Computed values

CoNi3Ag4 (#160); N12; magnetization M 0.28 μ_B/atom
Co4Cu3 (#139); r2SCAN; magnetization M 0.99 μ_B/atom
CoCl2 (P-3m1); M08-SO; magnetization M 1.00 μ_B/atom
HfCrNi6 (#25), same cell size and shape as TaCrNi6; PBEsol; magnetization M 0.00 μ_B/atom